r2SCAN+rVV10 predicts that a C atom (in C6H12; bonded to 2 H and 2 C; one of 2 alike) of reacted 3-hexyne (turned into C6H11 (with H from the slab, on H and Ru)) on Ru(0001), with a full layer of H in fcc hollows (coverage 0.99 per nm²) (remark: other products may be lower) has a shortest C–H bond of 1.09 Å, a maximum bond distance r<sub>max</sub>(C–H) of 1.10 Å, a min. C-C bond distance of 1.52 Å, a length of the longest carbon–carbon bond of 1.53 Å and a vertical distance above the highest heavy atom of the adsorbate-free surface of 3.2 Å.

r2SCAN+rVV10 gives a C atom (in C2H10HfN3; bonded to 3 H and N; one of 2 alike) of the adsorbed product of the step N-Hf(NH2)(NMe2)2* + NH3 → N-Hf(NH2)2(NMe2)* + HNMe2 (earlier: Hf(NMe2)4 binds at N-H and loses NMe2 as HNMe2, then NH3 replaces the grafted group's NMe2 with NH2, releasing HNMe2) on β-Si<sub>3</sub>N<sub>4</sub>(0001) slab terminated by 6.0 NH<sub>2</sub> and 6.0 NH per square nanometer of surface (surface coverage 0.67 nm⁻²) (remark: the product may have lower forms) a shortest C–H bond of 1.09 Å, a maximum bond distance r<sub>max</sub>(C–H) of 1.10 Å, a carbon–nitrogen bond length of 1.45 Å and a vertical distance above the highest heavy atom of the adsorbate-free surface of 2.6 Å.

r2SCAN+rVV10 predicts that a C atom (in C2H8NOSi; bonded to 3 H and N; one of 2 alike) of the adsorbed product of the step O-SiH(NMe2)2* + H2O → O-SiH(NMe2)(OH)* + HNMe2 (earlier: SiH(NMe2)3 binds at O-H and loses NMe2 as HNMe2) on α-cristobalite SiO<sub>2</sub>(101) surface with 4.9 single silanol groups per nm² (surface coverage 0.61 nm⁻²) (remark: the product may have lower forms) has a shortest C–H bond of 1.09 Å, a maximum bond distance r<sub>max</sub>(C–H) of 1.10 Å, a carbon–nitrogen bond length of 1.46 Å and a vertical distance above the highest heavy atom of the adsorbate-free surface of 2.0 Å.

r2SCAN+rVV10 gives a C atom (in C9H24HfN3; bonded to 3 H and N; one of 3 alike) of the adsorbed product of the step O-H* + Hf(NEtMe)4 → O-Hf(NEtMe)3* + HNEtMe on (001)-oriented monoclinic HfO<sub>2</sub> after surface hydroxylation (7.6 × 10¹⁴ OH/cm² in bridging sites) (surface coverage 0.95 nm⁻²) (remark: the product may have lower forms) a shortest C–H bond of 1.09 Å, a maximum bond distance r<sub>max</sub>(C–H) of 1.10 Å, a carbon–nitrogen bond length of 1.47 Å and a vertical distance above the highest heavy atom of the adsorbate-free surface of 1.6 Å.

r2SCAN+rVV10 predicts that a C atom (in C3H9Si; bonded to 3 H and Si; one of 3 alike) of reacted SiHMe3 (split into C3H9Si (on Co) and H (on Co)) on bare Co(0001) (coverage 1.19 per nm²) (remark: other products may be lower) has a shortest C–H bond of 1.09 Å, a maximum bond distance r<sub>max</sub>(C–H) of 1.10 Å, a carbon–silicon bond length of 1.90 Å and a vertical distance above the highest heavy atom of the adsorbate-free surface of 3.0 Å.

r2SCAN+rVV10 predicts that a C atom (in C3H9Si; bonded to 3 H and Si; one of 3 alike) of reacted SiHMe3 (split into C3H9Si (on O) and H (on O)) on Ir(111) surface with a 1/4 ML (2×2) oxygen overlayer in fcc hollow sites (surface coverage 0.98 nm⁻²) (remark: other products may be lower) has a shortest C–H bond of 1.09 Å, a maximum bond distance r<sub>max</sub>(C–H) of 1.10 Å, a carbon–silicon bond length of 1.85 Å and a vertical distance above the highest heavy atom of the adsorbate-free surface of 2.1 Å.

r2SCAN+rVV10 predicts that a C atom (in C6H17HfN2O; bonded to 2 H, N and C; one of 2 alike) of the adsorbed product of the step O-Hf(NEtMe)3* + H2O → O-Hf(NEtMe)2(OH)* + HNEtMe (earlier: Hf(NEtMe)4 binds at O-H and loses NEtMe as HNEtMe) on hydroxylated α-Al2O3(0001), with 15.3 bridging OH per nm² (coverage 0.73 per nm²) (remark: the product may have lower forms) has a shortest C–H bond of 1.09 Å, a maximum bond distance r<sub>max</sub>(C–H) of 1.10 Å, a carbon–nitrogen bond length of 1.46 Å, a carbon–carbon bond length of 1.53 Å and a vertical distance above the highest heavy atom of the adsorbate-free surface of 3.7 Å.

r2SCAN+rVV10 predicts that a C atom (bonded to 3 H and N, and to Ru of the surface; one of 4 alike) of intact adsorbed Ta(NMe2)5 on clean (110) surface of RuAl (surface coverage 1.00 nm⁻²) (remark: at best metastable, as a reacted form is lower) has a shortest C–H bond of 1.10 Å, a maximum bond distance r<sub>max</sub>(C–H) of 1.12 Å, a carbon–nitrogen bond length of 1.45 Å, a d(C–Ru_surf) of 2.57 Å and a vertical distance above the highest heavy atom of the adsorbate-free surface of 2.6 Å.

r2SCAN+rVV10 gives a C atom (bonded to 3 H and N; one of 8 alike) of intact adsorbed Zr(NMe2)4 on Si(100)-(2×1):H,OH with one of each on every dimer and all OH along the same edge of the row (surface coverage 0.85 nm⁻²) (remark: at best metastable, as a reacted form is lower) a shortest C–H bond of 1.09 Å, a maximum bond distance r<sub>max</sub>(C–H) of 1.10 Å, a carbon–nitrogen bond length of 1.46 Å and a vertical distance above the highest heavy atom of the adsorbate-free surface of 0.9 Å.

r2SCAN+rVV10 predicts that a C atom (in C9H24HfN3; bonded to 3 H and N; one of 3 alike) of the adsorbed product of the step Hf(NEtMe)4 → Hf(NEtMe)3* + NEtMe* on clean (100) surface of TiN (surface coverage 0.86 nm⁻²) (remark: the product may have lower forms) has a shortest C–H bond of 1.09 Å, a maximum bond distance r<sub>max</sub>(C–H) of 1.10 Å, a carbon–nitrogen bond length of 1.47 Å and a vertical distance above the highest heavy atom of the adsorbate-free surface of 2.8 Å.

r2SCAN+rVV10 predicts that a C atom (in C5H15N2Si; bonded to 3 H and Si, and to W of the surface) of reacted SiMe2(NMe2)2 (split into C5H15N2Si (on W) and CH3 (on W)) on bare W(110) (coverage 0.88 per nm²) (remark: other products may be lower) has a shortest C–H bond of 1.09 Å, a maximum bond distance r<sub>max</sub>(C–H) of 1.13 Å, a carbon–silicon bond length of 1.91 Å, a d(C–W_surf) of 2.67 Å and a vertical distance above the highest heavy atom of the adsorbate-free surface of 2.8 Å.

r2SCAN+rVV10 gives a C atom (bonded to 3 H and N, and to Mo of the surface) of intact adsorbed Ta(NMe2)5 on bare Mo(110) (coverage 0.89 per nm²) (remark: partly dissociated, with a bond stretched by over 18%; at best metastable, as a reacted form is lower) a shortest C–H bond of 1.10 Å, a maximum bond distance r<sub>max</sub>(C–H) of 1.13 Å, a carbon–nitrogen bond length of 1.46 Å, a d(C–Mo_surf) of 2.61 Å and a vertical distance above the highest heavy atom of the adsorbate-free surface of 2.5 Å.

r2SCAN+rVV10 gives a C atom (in C2H6In; bonded to 3 H and In, and to Ti of the surface) of reacted InMe3 (split into C2H6In (on Si and Ti) and CH3 (on Si)) on clean C54-TiSi<sub>2</sub>(001) (surface coverage 0.64 nm⁻²) (remark: the thin slab distorts; the surface is metastable, as it has a lower form; other products may be lower) a shortest C–H bond of 1.09 Å, a maximum bond distance r<sub>max</sub>(C–H) of 1.11 Å, a carbon–indium bond length of 2.28 Å, a d(C–Ti_surf) of 2.46 Å and a vertical distance above the highest heavy atom of the adsorbate-free surface of 2.5 Å.

r2SCAN+rVV10 gives a C atom (in C8H24N4Ta; bonded to 3 H and N; one of 8 alike) of reacted Ta(NMe2)5 (split into C8H24N4Ta (on Rh) and C2H6N (on Rh)) on uncovered (111) face of rhodium (surface coverage 1.01 nm⁻²) (remark: other products may be lower) a shortest C–H bond of 1.09 Å, a maximum bond distance r<sub>max</sub>(C–H) of 1.10 Å, a carbon–nitrogen bond length of 1.44 Å and a vertical distance above the highest heavy atom of the adsorbate-free surface of 5.2 Å.

r2SCAN+rVV10 gives a C atom (in C9H24HfN3; bonded to 3 H and N; C-N 1.46 Å; one of 2 alike) of the adsorbed product of the step O-H* + Hf(NEtMe)4 → O-Hf(NEtMe)3* + HNEtMe on surface-hydroxylated bixbyite-structured In<sub>2</sub>O<sub>3</sub>(111) bearing 3.4 bridge-bonded OH per nm² (surface coverage 0.56 nm⁻²) (remark: the product may have lower forms) a shortest C–H bond of 1.09 Å, a maximum bond distance r<sub>max</sub>(C–H) of 1.10 Å and a vertical distance above the highest heavy atom of the adsorbate-free surface of 2.7 Å.

r2SCAN+rVV10 predicts that a C atom (bonded to 2 H, C and S) of intact adsorbed BuSH on clean (110) surface of NiAl (surface coverage 1.08 nm⁻²) has a shortest C–H bond of 1.09 Å, a maximum bond distance r<sub>max</sub>(C–H) of 1.10 Å, a carbon–carbon bond length of 1.52 Å, a carbon–sulfur bond length of 1.84 Å and a vertical distance above the highest heavy atom of the adsorbate-free surface of 3.2 Å.

r2SCAN+rVV10 predicts that a C atom (bonded to 3 H and C; one of 2 alike) of intact adsorbed acetylacetone (enol) on clean (10-10) surface of AlN (surface coverage 1.08 nm⁻²) (remark: at best metastable, as a reacted form is lower) has a shortest C–H bond of 1.09 Å, a maximum bond distance r<sub>max</sub>(C–H) of 1.10 Å, a carbon–carbon bond length of 1.49 Å and a vertical distance above the highest heavy atom of the adsorbate-free surface of 3.3 Å.

r2SCAN+rVV10 gives a C atom (in C4H9O; bonded to 2 H and 2 C; one of 2 alike) of reacted butanal (turned into C4H9O (with H from the slab, on Si)) on Si<sub>0.5</sub>Ge<sub>0.5</sub>(100)-(2×1):H with one H per dimer atom (surface coverage 0.82 nm⁻²) (remark: one random arrangement of the alloy; other products may be lower) a shortest C–H bond of 1.09 Å, a maximum bond distance r<sub>max</sub>(C–H) of 1.10 Å, a carbon–carbon bond length of 1.52 Å and a vertical distance above the highest heavy atom of the adsorbate-free surface of 2.5 Å.